DFT results

Crystal  Symmetry  Theory  Remark  Energy of mixing ΔE_mix (reference states: CsH2N and KH2N, both in space group Cm) [meV/atom]
Cs2KH6N3  Cm  HSE06  doubtful: the cell and its end members may not have kept one structure  3.601
CsK2H6N3  Cm  RPA@r2SCAN  doubtful: the cell and its end members may not have kept one structure  3.632